With DD-PBE0 on HSE06 geometries, we obtain for Cl on O's site next to Mg on Zr's site in monoclinic ZrO2 [P21/c] (charge 0, spin 1/2, on the O site with 3 Zr at a mean 2.09 Å, about C1 symmetry, nucleus: Zr with 7 O at 2.05 to 2.33 Å, 2.15 Å from the atom with the most spin) (remark: this charge is never the stable one; the isotropic part lacks core polarization) a ⁹¹Zr anisotropic hyperfine coupling constant b (A∥ = a + 2b) of 0.49 MHz.